First-principles data

Compound; Case; Functional; Remark; Initial-state Ga 1s core-level binding energy shift relative to the Ga average in the defect-free film [eV]; Initial-state Ga 1s core-level binding energy shift relative to the same atom in the defect-free structure [eV]
amorphous InGaZnO4; "Ga atom (bonded to 5 O; 3.90 Å from the defect) at an O vacancy (charge 0; the missing O was bonded to 2 In, 1 Ga and 1 Zn; nearest metals Ga at 1.4 Å, In at 2.0 Å, Zn at 2.5 Å, In at 2.7 Å and Zn at 3.2 Å)"; r2SCAN; "not checked against measurements; a learned potential made the glass; with the core hole its sign may differ"; 0.07; -0.06